Calculations on a shorted capacitor of polar (Pca21) Hf0.5Zr0.5O2 (001) on Ti-ended TiN(111) and under RuAl(110) (8 cation planes thick, ordered alloy, rock-salt TiN and CsCl-type RuAl strained to fit the film, abrupt single-domain model, polarization counted from cubic fluorite, at the bottom electrode) with TASK on r2SCAN+rVV10 geometries (remark: the same calculation in r2SCAN+rVV10 missed its lab check; includes any change in the interface's bonding) yield a change in the electron barrier on polarization switching (pointing away from the electrode minus toward it) of 0.77 eV.
With LC-ωPBE-D3(BJ)/SMD//B3LYP-D4, we obtain for the aqueous etch step in which H2O cleaves the Si-Si bond of Si(OH)₃-Si(GeH₃)₃ (cluster model of SiGe) (direct pathway with no adduct intermediate, in pure water, 3 extra water molecules treated explicitly) (remark: this method missed its lab check) a Gibbs energy barrier at 25 °C (largest rise from the reactants or any minimum reached first) of 96.8 kJ/mol and a log10 of the Eyring rate per bond in s⁻¹ (25 °C, in pure water) of -4.2.
Calculations on an isolated [0001] wire in vacuum, 0.48 nm in diameter, of NbSi₂ [P6₂22, no. 180] (wire stoichiometry Nb₃Si₅, 8 atoms in the 1D unit cell) with DFT-r2SCAN (remark: partly reconstructed from the ideal cut; another spin state competes) yield a density of states at the Fermi level of 0.270 states/(eV atom).
With DFT-r2SCAN, we obtain for a complex of substitutional N and interstitial O in alpha-Ge (at the measured lattice, charge 0, C1 symmetry, atom: the defect's N, with 3 Ge as neighbours) (remark: the cell may be too small) an on-site force constant (stiffest axis, with all other atoms held) of 19.5 eV/Å², an on-site force constant (middle axis, with all other atoms held) of 13.6 eV/Å² and an on-site force constant (softest axis, with all other atoms held) of 2.64 eV/Å².
With ωB97X-D3(BJ), we obtain for gaseous BCl2(hfac)⁺ (doublet, cation of: dichloro(hexafluoroacetylacetonato)borane) a B-Cl distance (center to ligand) of 1.856 Å, a B-O distance (center to ligand) of 1.442 Å, a Cl-B-Cl angle of 87 degrees, a Cl-B-O angle of 114 degrees and a O-B-O angle of 113 degrees.
Calculations on an O atom (bonded to 2 Ga and 1 Zn; 3.55 Å from the defect) at interstitial H (charge -1; as a hydroxyl; nearest metals Zn at 2.4 Å, Ga at 2.4 Å, Ga at 2.4 Å, Ga at 2.5 Å and Ga at 2.7 Å) in amorphous In-Ga-Zn oxide (In:Ga:Zn = 1:4:1) with HSE06 on r2SCAN geometries (remark: such values missed their lab check; a learned potential made the glass; metals trap two of the electrons, and in HSE06 such forms are almost never as stable as charge +1; includes a lasting rearrangement of the glass) yield a quadrupole coupling C_Q of ¹⁷O of 4.18 MHz.
With r2SCAN+rVV10//rev-vdW-DF2, we obtain for the reaction ZrCp2Cl* → ZrCp2* + Cl* on Si-terminated ZrSi2(021) (axes c < a < b) (remark: the same calculation in rev-vdW-DF2 missed its lab check) an activation barrier from the adsorbed reactant of 0.76 eV.
Calculations on a complex of interstitial C and a Ti vacancy defect in Ti₅Si₃ [P6₃/mcm, no. 193] (Ti vacancy on the 4d site) with PBEsol + defect scattering theory (remark: not checked against measurements; only the initial slope, as a whole at.% may add far less; only metastable, as the same atoms are lower as a pair) yield a residual resistivity in the dilute limit (averaged over directions) of 116 μΩ cm per at.%.